Calculated properties

Q: What does DFT (r2SCAN) give for cubic KNaTc₂O₆ (Fm-3m, cubic)?
A: The elastic shear modulus is 114 GPa and the elastic modulus is 289 GPa.

Task: estimate the DFT (r2SCAN) result for cubic LiAt (Fm-3m, cubic).
Answer: bulk modulus 19 GPa